Computed values

At the binary-encounter-Bethe (BEB) theory on Hartree-Fock orbitals with an ωB97M-V threshold level, gaseous OsOCl (name: chlorooxoosmium) (remark: not checked against measurements; Hartree-Fock's electronic state may differ from DFT's) shows a total electron-impact ionization cross section at 10 eV of 0.0367 Å², a total electron-impact ionization cross section at 12 eV of 0.274 Å², a total electron-impact ionization cross section at 15 eV of 1.12 Å², a total electron-impact ionization cross section at 20 eV of 3.09 Å², a total electron-impact ionization cross section at 30 eV of 5.91 Å² and a total electron-impact ionization cross section at 50 eV of 8.28 Å².
At the binary-encounter-Bethe (BEB) theory on Hartree-Fock orbitals with an ωB97M-V threshold level, gaseous S(OH)(OEt) (name: ethoxo(hydroxo)sulfur) (remark: not checked against measurements) shows a total electron-impact ionization cross section at 10 eV of 0.202 Å², a total electron-impact ionization cross section at 12 eV of 0.568 Å², a total electron-impact ionization cross section at 15 eV of 1.36 Å², a total electron-impact ionization cross section at 20 eV of 3.51 Å², a total electron-impact ionization cross section at 30 eV of 7.17 Å² and a total electron-impact ionization cross section at 50 eV of 10.5 Å².
At the binary-encounter-Bethe (BEB) theory on Hartree-Fock orbitals with an ωB97M-V threshold level, gaseous CuEt (name: ethylcopper) (remark: not checked against measurements; Hartree-Fock's electronic state may differ from DFT's) shows a total electron-impact ionization cross section at 10 eV of 0.303 Å², a total electron-impact ionization cross section at 12 eV of 0.646 Å², a total electron-impact ionization cross section at 15 eV of 1.44 Å², a total electron-impact ionization cross section at 20 eV of 3.13 Å², a total electron-impact ionization cross section at 30 eV of 5.58 Å² and a total electron-impact ionization cross section at 50 eV of 7.87 Å².
At the binary-encounter-Bethe (BEB) theory on Hartree-Fock orbitals with an ωB97M-V threshold level, gaseous SeOBr (name: bromooxoselenium) (remark: not checked against measurements) shows a total electron-impact ionization cross section at 10 eV of 0.0371 Å², a total electron-impact ionization cross section at 12 eV of 0.287 Å², a total electron-impact ionization cross section at 15 eV of 1.42 Å², a total electron-impact ionization cross section at 20 eV of 3.39 Å², a total electron-impact ionization cross section at 30 eV of 6.02 Å² and a total electron-impact ionization cross section at 50 eV of 8.10 Å².
According to binary-encounter-Bethe (BEB) theory on Hartree-Fock orbitals with an ωB97M-V threshold, gaseous SiMeCl2 (name: dichloro(methyl)silicon) (remark: not checked against measurements) has a total electron-impact ionization cross section at 10 eV of 0.226 Å², a total electron-impact ionization cross section at 12 eV of 0.481 Å², a total electron-impact ionization cross section at 15 eV of 1.56 Å², a total electron-impact ionization cross section at 20 eV of 4.45 Å², a total electron-impact ionization cross section at 30 eV of 8.40 Å² and a total electron-impact ionization cross section at 50 eV of 11.5 Å².
At the binary-encounter-Bethe (BEB) theory on Hartree-Fock orbitals with an ωB97M-V threshold level, gaseous SnF(NH2)2 (name: diamidofluorotin) (remark: not checked against measurements) shows a total electron-impact ionization cross section at 10 eV of 0.165 Å², a total electron-impact ionization cross section at 12 eV of 0.492 Å², a total electron-impact ionization cross section at 15 eV of 1.29 Å², a total electron-impact ionization cross section at 20 eV of 3.09 Å², a total electron-impact ionization cross section at 30 eV of 5.99 Å² and a total electron-impact ionization cross section at 50 eV of 8.53 Å².
At the binary-encounter-Bethe (BEB) theory on Hartree-Fock orbitals with an ωB97M-V threshold level, gaseous AlCl (name: aluminium monochloride) (remark: not checked against measurements) shows a total electron-impact ionization cross section at 10 eV of 0.169 Å², a total electron-impact ionization cross section at 12 eV of 0.711 Å², a total electron-impact ionization cross section at 15 eV of 1.86 Å², a total electron-impact ionization cross section at 20 eV of 3.70 Å², a total electron-impact ionization cross section at 30 eV of 5.63 Å² and a total electron-impact ionization cross section at 50 eV of 6.73 Å².
At the binary-encounter-Bethe (BEB) theory on Hartree-Fock orbitals with an ωB97M-V threshold level, gaseous GeH3(OSiMe3) (name: (trimethylsiloxy)germane) (remark: not checked against measurements) shows a total electron-impact ionization cross section at 10 eV of 0.0104 Å², a total electron-impact ionization cross section at 12 eV of 0.323 Å², a total electron-impact ionization cross section at 15 eV of 1.60 Å², a total electron-impact ionization cross section at 20 eV of 5.63 Å², a total electron-impact ionization cross section at 30 eV of 11.5 Å² and a total electron-impact ionization cross section at 50 eV of 16.2 Å².
According to binary-encounter-Bethe (BEB) theory on Hartree-Fock orbitals with an ωB97M-V threshold, gaseous SiF2Br (name: bromodifluorosilyl radical) (remark: not checked against measurements) has a total electron-impact ionization cross section at 10 eV of 0.0307 Å², a total electron-impact ionization cross section at 12 eV of 0.204 Å², a total electron-impact ionization cross section at 15 eV of 0.990 Å², a total electron-impact ionization cross section at 20 eV of 2.45 Å², a total electron-impact ionization cross section at 30 eV of 4.94 Å² and a total electron-impact ionization cross section at 50 eV of 7.13 Å².
According to binary-encounter-Bethe (BEB) theory on Hartree-Fock orbitals with an ωB97M-V threshold, gaseous FeBr2(CO) (name: dibromo(carbonyl)iron) (remark: not checked against measurements; its ionization threshold is unsure; Hartree-Fock's electronic state may differ from DFT's) has a total electron-impact ionization cross section at 10 eV of 0.0583 Å², a total electron-impact ionization cross section at 12 eV of 0.750 Å², a total electron-impact ionization cross section at 15 eV of 2.93 Å², a total electron-impact ionization cross section at 20 eV of 5.92 Å², a total electron-impact ionization cross section at 30 eV of 9.88 Å² and a total electron-impact ionization cross section at 50 eV of 12.9 Å².
According to binary-encounter-Bethe (BEB) theory on Hartree-Fock orbitals with an ωB97M-V threshold, gaseous Sb(iPr)Cl2 (name: dichloro(isopropyl)antimony) (remark: not checked against measurements) has a total electron-impact ionization cross section at 10 eV of 0.159 Å², a total electron-impact ionization cross section at 12 eV of 0.597 Å², a total electron-impact ionization cross section at 15 eV of 2.48 Å², a total electron-impact ionization cross section at 20 eV of 6.79 Å², a total electron-impact ionization cross section at 30 eV of 12.7 Å² and a total electron-impact ionization cross section at 50 eV of 17.4 Å².
According to binary-encounter-Bethe (BEB) theory on Hartree-Fock orbitals with an ωB97M-V threshold, gaseous InHF (name: fluorohydridoindium) (remark: not checked against measurements) has a total electron-impact ionization cross section at 10 eV of 0.148 Å², a total electron-impact ionization cross section at 12 eV of 0.378 Å², a total electron-impact ionization cross section at 15 eV of 0.830 Å², a total electron-impact ionization cross section at 20 eV of 1.85 Å², a total electron-impact ionization cross section at 30 eV of 3.23 Å² and a total electron-impact ionization cross section at 50 eV of 4.69 Å².
According to binary-encounter-Bethe (BEB) theory on Hartree-Fock orbitals with an ωB97M-V threshold, gaseous TaCl4(NMe2) (name: tetrachloro(dimethylamido)tantalum) (remark: not checked against measurements; Hartree-Fock's electronic state may differ from DFT's) has a total electron-impact ionization cross section at 10 eV of 0.0303 Å², a total electron-impact ionization cross section at 12 eV of 0.339 Å², a total electron-impact ionization cross section at 15 eV of 2.33 Å², a total electron-impact ionization cross section at 20 eV of 7.66 Å², a total electron-impact ionization cross section at 30 eV of 15.2 Å² and a total electron-impact ionization cross section at 50 eV of 21.5 Å².
At the binary-encounter-Bethe (BEB) theory on Hartree-Fock orbitals with an ωB97M-V threshold level, gaseous TeOCl (name: chlorooxotellurium) (remark: not checked against measurements) shows a total electron-impact ionization cross section at 10 eV of 0.0714 Å², a total electron-impact ionization cross section at 12 eV of 0.431 Å², a total electron-impact ionization cross section at 15 eV of 1.38 Å², a total electron-impact ionization cross section at 20 eV of 3.37 Å², a total electron-impact ionization cross section at 30 eV of 6.04 Å² and a total electron-impact ionization cross section at 50 eV of 8.15 Å².
At the binary-encounter-Bethe (BEB) theory on Hartree-Fock orbitals with an ωB97M-V threshold level, gaseous SbH2(NH2) (name: amidodihydridoantimony) (remark: not checked against measurements) shows a total electron-impact ionization cross section at 10 eV of 0.0983 Å², a total electron-impact ionization cross section at 12 eV of 0.688 Å², a total electron-impact ionization cross section at 15 eV of 1.85 Å², a total electron-impact ionization cross section at 20 eV of 3.71 Å², a total electron-impact ionization cross section at 30 eV of 6.15 Å² and a total electron-impact ionization cross section at 50 eV of 7.75 Å².
According to binary-encounter-Bethe (BEB) theory on Hartree-Fock orbitals with an ωB97M-V threshold, gaseous ZnH(vinyl) (name: hydrido(vinyl)zinc) (remark: not checked against measurements) has a total electron-impact ionization cross section at 10 eV of 0.00166 Å², a total electron-impact ionization cross section at 12 eV of 0.485 Å², a total electron-impact ionization cross section at 15 eV of 1.51 Å², a total electron-impact ionization cross section at 20 eV of 3.23 Å², a total electron-impact ionization cross section at 30 eV of 5.65 Å² and a total electron-impact ionization cross section at 50 eV of 7.62 Å².